DFT results

| Compound | Space group | Case | Method | Remark | Work function [eV] | observed |
|---|---|---|---|---|---|---|
| HfVS2Se2 | Cm | sheet, 1 layer | r2SCAN+D3(BJ) | doubtful | 5.99 | - |
| O2Ru(100) slab | C2/m | 6.9-Å-thick slab | r²SCAN | - | 5.78 | O2Ru (P42/mnm): work function 5 eV (approximate, electrode) |
| Au2InY | - | slab cut parallel to the (11-20) plane, film thickness ~9 Å, plane indexed on the ordered lattice, Pd replacing the outermost Au atoms | GGA-PBEsol | - | 3.97 | - |
| VW | - | slab cut parallel to the (001) plane, parent-cubic {110} orientation, thickness of about 9 Å, with replacement of the outermost vanadium by hafnium | GGA-PBEsol | - | 4.70 | - |
| Zr2GaN | R3m | (11-20) surface, 6.4 Å film | HISS | - | 3.11 | - |
| YNi2Ga | P63/mmc | (10-10) surface, 10.6 Å film | GGA-PBEsol | - | 3.56 | - |
| CrRh5(010) slab | Cmmm | 11.2-Å-thick slab | r2SCAN+rVV10 | - | 5.01 | - |
| S4SnV(110) slab | Imma | 9.8-Å-thick slab | HSEsol | doubtful | 5.90 | - |
| Zr2TiRh3 | Immm | (001) surface, 21.9 Å film | SG4 | - | 3.77 | - |
| HfScSn | - | slab cut parallel to the (100) plane, approximately 8 Å in thickness, {110}-oriented in the parent tetragonal frame, titanium in place of the outermost scandium | r²SCAN | - | 3.90 | - |
| SrIrSi | P4/nmm | (100) surface, 12.2 Å film | r²SCAN | - | 3.14 | - |
| Mn3N2 | R-3c | (0001) surface, 6.8 Å film | LDA | doubtful: the result may owe much to the strain of another method's geometry | 5.47 | - |
| SnZr2(001) slab | Pnma | 9.1-Å-thick slab | HSE | - | 3.17 | - |
| L12 TiPd3 | Pm-3m | (311) surface, 7.0 Å film | GGA-PBEsol | - | 4.56 | - |
| Co3Ni(100) slab | Pmmn | 7.9-Å-thick slab | HSE | - | 4.45 | - |
| Ni4Pd(100) slab | C2/m | 3.6-Å-thick slab | GGA-PBEsol | - | 4.93 | - |
| La3Bi7 | - | (010) film, about 13 Å thick, with As for the outermost Bi | HSE | - | 3.21 | - |
| Se2Te2TiZr | - | free-standing 2D crystal | GGA-PBEsol | doubtful | 5.02 | - |
| AlHf2(100) slab | I4/mcm | 10.1-Å-thick slab | BLYP | - | 2.57 | - |
| HfZr2S3Te3 | P1 | sheet, 3 layers | LDA | - | 5.35 | - |
| ScNb2B6 | P6/mmm | (10-10) surface, 13.9 Å film | LDA | - | 4.98 | - |
| Co5Ni2Rh(100) slab | Pmmn | 10.1-Å-thick slab | HSE | - | 4.49 | - |
| InPdPtY | - | slab cut parallel to the (110) plane, slab thickness of about 12 Å | HSE | - | 3.58 | - |
| B6HfSc2(10-10) slab | P6/mmm | 14.1-Å-thick slab | r²SCAN | - | 3.68 | - |